clean Ru(0001), RuO4 adsorbed on a full inhibitor layer of thiophene (bound by thiophene → C4H4S*; 2.5 per nm²), less one molecule per cell,, 1.57 nm² supercell
functional: r²SCAN+rVV10
shortest distance from the molecule's O to the surface's Ru: 1.91 Å
Δz of the precursor's Ru from the undisturbed layer's top heavy atom, positive above it: 0.5 Å
Bader net charge of the adsorbate: -1.85 e